First-principles data

## a-SiO2 functionalized with OH at 4.1 groups/nm², Hf atom (in C8H20HfN2; bonded to 2 N, and to 2 O of the surface) of the adsorbed product of the step O-H* + O-Hf(NEt2)3* → (O)2Hf(NEt2)2* + HNEt2 (earlier: Hf(NEt2)4 binds at O-H and loses NEt2 as HNEt2), surface coverage 0.69 nm⁻²
r²SCAN ΔSCF on r²SCAN+rVV10 geometries results
remark: its lab check passed, but had no case like this; one small patch, and a learned potential made the glass; the surface is metastable, as it has a lower form; its calibration, in a metal, may not carry over; the product may have lower forms; less sure for a transition metal in a compound
Hf 4f7/2 core-electron binding energy (CEBE) from the adsorbate-free substrate's vacuum level on a scale anchored to one measured line: 21.02 eV

## amine-functionalized monoclinic HfO2(001) bearing 3.8 bridging NH2 and 3.8 bridging OH groups per square nanometer, surface Hf atom (bonded to 6 O; 1.7 Å below the adsorbate-free surface's top heavy atom) beside reacted SiMe3Cl (split into C3H9Si (on N) and Cl (on Hf)), surface coverage 0.95 nm⁻²
PBEsol ΔSCF on r²SCAN+rVV10 geometries results
remark: its lab check passed, but had no case like this; the surface is metastable, as it has a lower form; its calibration, in a metal, may not carry over; other products may be lower; less sure for a transition metal in a compound
Hf 4f7/2 core-electron binding energy (CEBE) from the adsorbate-free substrate's vacuum level on a scale anchored to one measured line: 20.47 eV

## hydroxylated bixbyite In2O3(111), with 3.4 bridging OH per nm², Hf atom (in Cl3Hf; bonded to 3 Cl, and to 2 O of the surface) of the adsorbed product of the step O-H* + HfCl4 → O-HfCl3* + HCl, coverage 0.56 per nm²
HSE06 ΔSCF on r²SCAN+rVV10 geometries results
remark: its lab check passed, but had no case like this; its calibration, in a metal, may not carry over; the product may have lower forms; less sure for a transition metal in a compound
Hf 4f7/2 core-electron binding energy (CEBE) from the adsorbate-free substrate's vacuum level on a scale anchored to one measured line: 21.23 eV

## Si(100)-p(2×2) (clean, buckled dimers), Hf atom (bonded to 4 I, and to 2 Si of the surface) of intact adsorbed HfI4, surface coverage 0.85 nm⁻²
PBEsol ΔSCF on r²SCAN+rVV10 geometries results
remark: its lab check passed, but had no case like this; its calibration, in a metal, may not carry over; less sure, as electrons probably drifted into a level that the hole pulls down; less sure for a transition metal in a compound
Hf 4f7/2 core-electron binding energy (CEBE) from the adsorbate-free substrate's vacuum level on a scale anchored to one measured line: 20.68 eV

## clean (10-10)-oriented AlN surface, Hf atom (in C6H18HfN3; bonded to 3 N, and to 2 N of the surface) of the adsorbed product of the step Hf(NMe2)4 → Hf(NMe2)3* + NMe2*, surface coverage 1.08 nm⁻²
PBEsol ΔSCF on r²SCAN+rVV10 geometries results
remark: its lab check passed, but had no case like this; its calibration, in a metal, may not carry over; the product may have lower forms; less sure for a transition metal in a compound
Hf 4f7/2 core-electron binding energy (CEBE) from the adsorbate-free substrate's vacuum level on a scale anchored to one measured line: 20.78 eV

## bare Mo(110), Hf atom (bonded to 2 H and 8 C, and to 3 Mo of the surface) of intact adsorbed HfCp2Me2, coverage 0.89 per nm²
r²SCAN ΔSCF on r²SCAN+rVV10 geometries results
remark: its lab check passed, but had no case like this; partly dissociated, with a bond stretched by over 18%; its calibration, in a metal, may not carry over; at best metastable, as a reacted form is lower; less sure for a transition metal in a compound
Hf 4f7/2 XPS peak position on a Fermi-referenced binding-energy scale calibrated with one measured line: 15.24 eV

## hydroxylated monoclinic ZrO2(-111) surface (4.5 bridging OH/nm²), Hf atom (in C9H24HfN3; bonded to 3 N, and to 2 O of the surface) of the adsorbed product of the step O-H* + Hf(NEtMe)4 → O-Hf(NEtMe)3* + HNEtMe, surface coverage 0.75 nm⁻²
PBEsol ΔSCF on r²SCAN+rVV10 geometries results
remark: its lab check passed, but had no case like this; its calibration, in a metal, may not carry over; the product may have lower forms; less sure for a transition metal in a compound
Hf 4f7/2 core-electron binding energy (CEBE) from the adsorbate-free substrate's vacuum level on a scale anchored to one measured line: 19.82 eV

## bare Ru(0001), Hf atom (bonded to 4 N, and to 2 Ru of the surface) of intact adsorbed Hf(NEtMe)4, coverage 0.63 per nm²
r²SCAN ΔSCF on r²SCAN+rVV10 geometries results
remark: its lab check passed, but had no case like this; its calibration, in a metal, may not carry over; less sure for a transition metal in a compound
Hf 4f7/2 XPS peak position on a Fermi-referenced binding-energy scale calibrated with one measured line: 15.22 eV

## β-Si3N4(0001) (6.0 OH/nm², 6.0 NH/nm²), Hf atom (bonded to 4 Cl, and to O of the surface) of intact adsorbed HfCl4, surface coverage 0.67 nm⁻²
HSE06 ΔSCF on r²SCAN+rVV10 geometries results
remark: its lab check passed, but had no case like this; the surface is metastable, as it has a lower form; its calibration, in a metal, may not carry over; a bond of the surface opens; less sure for a transition metal in a compound
Hf 4f7/2 core-electron binding energy (CEBE) from the adsorbate-free substrate's vacuum level on a scale anchored to one measured line: 22.88 eV